r²SCAN predicts that a Zn atom (bonded to 4 O at 1.92 to 2.03 Å) in amorphous mixed oxide of indium, gallium and zinc in the atomic proportions 3:1:2 (defect-free, quenched sample 7) (remark: such values missed their lab check; a learned potential made the glass) has a C_Q (e²qQ/h) of ⁶⁷Zn of 18.1 MHz and an EFG asymmetry parameter η of 0.74. HSE gives H on P's site in zinc-blende GaP (F-43m) (neutral, H relaxed off the site, like an interstitial beside a vacancy) a smallest eigenvalue of the on-site force-constant matrix of H of 1.8 eV/Å², an on-site force constant of H along the intermediate principal axis of 2.2 eV/Å² and an on-site force constant of H along the stiffest direction of 2.7 eV/Å². GGA-PBEsol gives tetragonal PSnSr (P4/nmm) (r2SCAN structure) (remark: without dispersion, so weakly bound layers or chains may lie too far apart) a ballistic-limit conductance per cross-sectional area, current crossing the (001) plane of 0.155 ×10¹⁵ S/m², a ballistic-limit conductance per cross-sectional area, current crossing the (100) plane of 0.350 ×10¹⁵ S/m², a ballistic-limit conductance per cross-sectional area, current crossing the (110) plane of 0.327 ×10¹⁵ S/m², a ballistic-limit conductance per cross-sectional area, current crossing the (101) plane of 0.319 ×10¹⁵ S/m² and a ballistic-limit conductance per cross-sectional area, current crossing the (111) plane of 0.315 ×10¹⁵ S/m². LC-ωPBE + transition-state theory with a kT/h prefactor gives a Si dangling bond (backed by three Si, a centre of the Pb family) near the interface of SiO2 on Si0.75Ge0.25(110) strained to Si (0.9 Å into the Si0.75Ge0.25 from interface 1, total charge 0, reaction: Si• + H2O → Si-OH + H) (remark: one path at one site in one model; the bonds that change differ from those named; the released atom ends up bonded, not free; not checked against measurements) a zero-point-corrected log10 of the reverse reaction rate in s⁻¹ at 125 °C of 1.5 and a zero-point-corrected log10 of the reverse reaction rate in s⁻¹ at 400 °C of 6.4. transition-state theory on rev-vdW-DF2 on r²SCAN+rVV10 geometries gives Cl$_{2}$/SiO$_{2}$ (single molecule on a pristine free-standing hexagonal bilayer) (remark: not checked against measurements; rough, by a factor of ten or more; no tunnelling) a decadic logarithm of the sheet penetration rate (s⁻¹ per opening, from free gas at 1 bar, 25 °C) of -24.0 and a decadic logarithm of the sheet penetration rate (s⁻¹ per opening, from free gas at 1 bar, 400 °C) of -8.5. BEEF-vdW on rev-vdW-DF2 geometries gives an ordered monolayer of the carboxylic acid C9H18O2 (R-COOH → RCOO* + H*, R = octyl, H* on a surface anion) on clean alpha-Al$_{2}$O$_{3}$ (0001) (2.56 molecules per nm², 1 per cell) (remark: not checked against measurements) a SAM formation energy per molecule vs the unfunctionalized surface and gas-phase precursor (negative if exothermic) of -2.62 eV. ωB97X-D3(BJ) predicts that gas-phase silyl group transfer between InF$_{3}$ and SiH$_{4}$ producing In(SiH$_{3}$)F$_{2}$ and HF has a first reactant's reacting In–F bond length of 1.92 angstrom, a MBO of the reacting In–F bond in reactant 1 of 0.91, a Hirshfeld atomic charge on indium in reactant 1 of 0.99 e, a reacting H-Si bond distance in reactant 2 of 1.48 angstrom and a MBO(H–Si) for the reacting bond in the second reactant of 0.96. one-shot HSE06 on r²SCAN+rVV10 orbitals and geometries predicts that a t-Hf$_{0.5}$Zr$_{0.5}$O$_{2}$ (112) slab in vacuum (P42/nmc, 8 cation layers) (indexed on a 3.6 × 3.6 × 5.2 Å cell, Hf and Zr in alternate planes, with 3 HF taken up on each face per 37 Å² cell) (remark: not checked against measurements; it may have no barrier to the lower form; sensitive to the arrangement of H; only metastable; the k-mesh can miss a band edge) has an EA (bulk band edge, mean of both faces) of 2.53 eV. r²SCAN+rVV10//rev-vdW-DF2 predicts that decomposition of adsorbed CCHCHCHC to adsorbed CHCHCHC and adsorbed atomic carbon on the Rh(111) surface (remark: the same calculation in rev-vdW-DF2 missed its lab check; the slab's lower magnetic state isn't used) has an activation energy (E$_{a}$) relative to the adsorbed reactant state of 1.68 eV. PBE0-D3(BJ)//ωB97X-D3(BJ) gives gaseous GeH(NMe2)2 (name: bis(dimethylamido)hydridogermanium) (remark: not checked against measurements) a vertical ionization potential of 6.62 eV, an adiabatic ionization energy (AIE) of 5.88 eV, an electron affinity at the fixed neutral geometry of 0.64 eV, an adiabatic electron affinity of 1.54 eV and a vertical electron detachment energy of the anion of 2.36 eV. CCSD(T)//ωB97X-D3(BJ) predicts that the gas-phase DEA reaction HfCl(OH)$_{2}$ + e⁻ → Hf(OH)$_{2}$ + Cl⁻ (remark: not checked against measurements) has a thermochemical threshold at 0 K of 1.45 eV. r²SCAN+rVV10 predicts that SiMe3(NMe2) adsorbed on amorphous InGaZnO4 with 6.9 OH per nm² (coverage 0.86 per nm², intact) (remark: not checked against measurements; one small patch, and a learned potential made the glass; the surface is metastable, as it has a lower form) has a ΔE$_{ads}$ (negative means binding) of -1.02 eV.